Simulation summary

r2SCAN-D4//ωB97X-D3(BJ) run on gas-phase ion-pair formation e⁻ + BMe2(OtBu) → BMe2⁺ + OtBu⁻ + e⁻ (remark: not checked against measurements) finished: thermodynamic threshold energy at 0 K = 9.82 eV
B2GP-PLYP-D3(BJ)//ωB97X-D3(BJ) run on the gas-phase ion-pair formation e⁻ + CoH(CO) → CoH⁻ + CO⁺ + e⁻ (remark: not checked against measurements; the double hybrid and the other functionals disagree; a ground state's spin is unsure) finished: thermodynamic threshold energy at 0 K = 15.68 eV
r2SCAN-D4//ωB97X-D3(BJ) run on dissociative ionization of gaseous TeF₅ into TeF₄ + F⁺ + 2 e⁻ by electron impact (remark: not checked against measurements) finished: thermodynamic threshold energy at 0 K = 19.49 eV
ωB97M-V//ωB97X-D3(BJ) run on gas-phase dissociative electron attachment e⁻ + PhPO3H2 → C6H6O3P (SMILES [O]P(=O)(O)c1ccccc1) + H⁻, parent molecule: phenylphosphonic acid (remark: not checked against measurements) finished: thermodynamic threshold energy at 0 K = 4.09 eV
r2SCAN-D4//ωB97X-D3(BJ) run on gas-phase dissociative attachment (e + AlH(CF₃) → CF₃ + AlH⁻) (remark: not checked against measurements) finished: thermodynamic threshold energy at 0 K = 1.57 eV
PBE0-D3(BJ)//ωB97X-D3(BJ) run on the gas-phase ion-pair formation e⁻ + BMe2(NCO) → BMe(NCO)⁺ + CH3⁻ + e⁻ (remark: not checked against measurements) finished: thermodynamic threshold energy at 0 K = 10.64 eV
B2GP-PLYP-D3(BJ)//ωB97X-D3(BJ) run on gas-phase dissociative ionization e⁻ + SiH2(OEt) → SiH2⁺ + OEt + 2 e⁻ (remark: not checked against measurements; a structure keeps a stray imaginary mode) finished: thermodynamic threshold energy at 0 K = 12.71 eV
ωB97M-V//ωB97X-D3(BJ) run on the gas-phase dissociative electron attachment e⁻ + C3H6 → allyl⁻ + H, parent molecule: propene, allyl: allyl radical (remark: not checked against measurements) finished: thermodynamic threshold energy at 0 K = 3.21 eV
B2GP-PLYP-D3(BJ)//ωB97X-D3(BJ) run on gas-phase dissociative ionization e⁻ + W(NtBu)(NMe2) → W(NtBu) + NMe2⁺ + 2 e⁻ (remark: not checked against measurements; a ground state's spin is unsure; spin-contaminated; the ion is taken intact, though it has a lower isomer) finished: thermodynamic threshold energy at 0 K = 12.32 eV
CCSD(T)//ωB97X-D3(BJ) run on gas-phase electron-impact dissociative ionization HC₃N + e⁻ → CH⁺ + NCC + 2e⁻, parent molecule: cyanoacetylene finished: thermodynamic threshold energy at 0 K = 19.75 eV
B2GP-PLYP-D3(BJ)//ωB97X-D3(BJ) run on electron-induced ion-pair dissociation of gaseous Ni(CO)₂(PH₃) into PH₃⁺ and Ni(CO)₂⁻ (remark: not checked against measurements; the double hybrid and the other functionals disagree; spin-contaminated) finished: thermodynamic threshold energy at 0 K = 12.45 eV
PBE0-D3(BJ)//ωB97X-D3(BJ) run on gas-phase dissociative ionization e⁻ + ScMe3 → ScMe2⁺ + CH3 + 2 e⁻ (remark: not checked against measurements) finished: thermodynamic threshold energy at 0 K = 8.81 eV
PBE0-D3(BJ)//ωB97X-D3(BJ) run on gas-phase dissociative ionization e⁻ + GaMe(NHMe) → GaMe + NHMe⁺ (rearranged) + 2 e⁻ (remark: not checked against measurements) finished: thermodynamic threshold energy at 0 K = 7.90 eV
B2GP-PLYP-D3(BJ)//ωB97X-D3(BJ) run on the gas-phase ion-pair formation e⁻ + ZrCl3(NEtMe) → ZrCl2(NEtMe)⁺ (rearranged) + Cl⁻ + e⁻ (remark: not checked against measurements) finished: thermodynamic threshold energy at 0 K = 8.09 eV
B2GP-PLYP-D3(BJ)//ωB97X-D3(BJ) run on the gas-phase dissociative electron attachment e⁻ + CF2Cl2 → CFCl2⁻ + F (remark: not checked against measurements) finished: thermodynamic threshold energy at 0 K = 2.82 eV
PBE0-D3(BJ)//ωB97X-D3(BJ) run on MgI⁻ + Cl dissociation channel of electron attachment to an isolated MgClI molecule (remark: not checked against measurements) finished: thermodynamic threshold energy at 0 K = 2.89 eV
ωB97M-V//ωB97X-D3(BJ) run on gas-phase negative ion formation via e⁻ + CH₂FCl → CHFCl + H⁻ (remark: not checked against measurements) finished: thermodynamic threshold energy at 0 K = 3.42 eV
B2GP-PLYP-D3(BJ)//ωB97X-D3(BJ) run on gas-phase dissociative electron attachment e⁻ + GaMe2(OEt) → GaMe(OEt)⁻ + CH3 (remark: not checked against measurements) finished: thermodynamic threshold energy at 0 K = 1.73 eV
ωB97M-V//ωB97X-D3(BJ) run on gas-phase negative ion formation via e⁻ + SiF₂Cl₂ → SiF₂Cl + Cl⁻ (remark: not checked against measurements) finished: thermodynamic threshold energy at 0 K = 1.41 eV
B2GP-PLYP-D3(BJ)//ωB97X-D3(BJ) run on gas-phase dissociative ionization e⁻ + AlMe2Br → AlMeBr + CH3⁺ + 2 e⁻ (remark: not checked against measurements) finished: thermodynamic threshold energy at 0 K = 13.21 eV
ωB97M-V//ωB97X-D3(BJ) run on gas-phase dissociative ionization e⁻ + Hf(NEtMe)3 → Hf(NEtMe)2⁺ (rearranged) + NEtMe + 2 e⁻ (remark: not checked against measurements) finished: thermodynamic threshold energy at 0 K = 9.09 eV
ωB97M-V//ωB97X-D3(BJ) run on gas-phase dissociative ionization e⁻ + Hf(SiMe3)Cl3 → HfCl3 + SiMe3⁺ + 2 e⁻ (remark: not checked against measurements) finished: thermodynamic threshold energy at 0 K = 8.80 eV
PBE0-D3(BJ)//ωB97X-D3(BJ) run on the gas-phase ion-pair formation e⁻ + Si(NMe2)3(NEtMe) → Si(NMe2)3⁻ + NEtMe⁺ (rearranged) + e⁻ (remark: not checked against measurements) finished: thermodynamic threshold energy at 0 K = 8.36 eV
CCSD(T)//ωB97X-D3(BJ) run on gas-phase dissociative ionization e⁻ + Si(vinyl)Cl → Si(vinyl)⁺ + Cl + 2 e⁻ (remark: not checked against measurements) finished: thermodynamic threshold energy at 0 K = 11.30 eV